triclinic K2As2Se3S (P1, No. 1) / r2SCAN+rVV10 / splitting of the top two valence bands: 0.17 eV
Ba3SrCa2Te6 (C2/m) / r2SCAN+rVV10 / splitting of the top two valence bands: 0.00 eV
monoclinic KHoP4O12 (C2/c, No. 15) / DFT (r2SCAN) / splitting of the top two valence bands: 0.01 eV
triclinic C16H12N2O4S (P-1, No. 2) / r2SCAN+rVV10 / splitting of the top two valence bands: 0.03 eV
rhombohedral Ba3ZnPtO6 (R-3c, No. 167) / DFT (r2SCAN) / splitting of the top two valence bands: 0.00 eV
AgIn(SeO3)2 (Pnma) / DFT (r2SCAN) / splitting of the top two valence bands: 0.00 eV
triclinic C9H7ClN2 (P-1, No. 2) / r2SCAN+rVV10 / splitting of the top two valence bands: 0.00 eV
CeAcN2I (P21/m) / r2SCAN+rVV10 / splitting of the top two valence bands: 0.17 eV
monoclinic CsHoGeSe3 (P2_1/m, No. 11) / r2SCAN+rVV10 / splitting of the top two valence bands: 0.38 eV
Cs2LiRhBr6 (P-3m1) / r2SCAN+rVV10 / splitting of the top two valence bands: 0.00 eV
Cs2HfS3 (Cmcm) / r2SCAN+rVV10 / splitting of the top two valence bands: 0.05 eV
Zn2SiO4 phase II / DFT (r2SCAN) / splitting of the top two valence bands: 0.03 eV
rhombohedral PbUSn2S6 (R3, No. 146) / r2SCAN+rVV10 / splitting of the top two valence bands: 0.12 eV
cubic perovskite RbSrCl3 / r2SCAN+rVV10 / splitting of the top two valence bands: 0.00 eV
triclinic C18H30CdN4O6S2 (P-1, No. 2) / r2SCAN+rVV10 / splitting of the top two valence bands: 0.39 eV
cubic RuO4 / r2SCAN+rVV10 / splitting of the top two valence bands: 0.00 eV